DFT results

compound  system  method  result
the second transition state in the aqueous cleavage of the Ge-O bond of Ge(OH)3-OSiH3 (a cluster model of SiGe's oxide) by HF2⁻  1 further explicit water, etchant at 1 mol/L, associative path; at this point: Ge-O breaks and H transfer  ωB97M-V/SMD//B3LYP-D4  Ge-O Wiberg bond order (bond to the leaving group) 0.36; intrinsic atomic orbital charge on the central Ge 1.76 e; intrinsic atomic orbital charge on the leaving O -0.92 e
transition state for cleaving the Ge-O bond of the Ge(SiH3)3-OH cluster model of SiGe with water in aqueous solution  3 further explicit waters, in pure water, direct path with no adduct; at this point: Ge-O forms, Ge-O breaks and 4 H transfers  ωB97M-V/SMD//B3LYP-D4  Ge-O Wiberg bond order (bond to the leaving group) 0.27; intrinsic atomic orbital charge on the central Ge 0.24 e; intrinsic atomic orbital charge on the leaving O -0.73 e; Ge-O Wiberg bond order (forming bond) 0.36